- ordered Sc0.5In0.5N (No. 156), biaxially strained by -2% in the (0001) plane: PBE elastic strain energy 8.742 meV per atom, mean in-plane normal stress in the tension-positive convention -4.682 GPa
- C, 2D sheet, uniaxial strain of -0.5% in the sheet plane, transverse to the shortest primitive vector: rSCAN (remark: doubtful: the k-mesh, or the interpolation on it, may be too coarse) elastic strain energy 0.453 meV per atom, σ2D (uniaxial, tensile positive) -1.349 N/m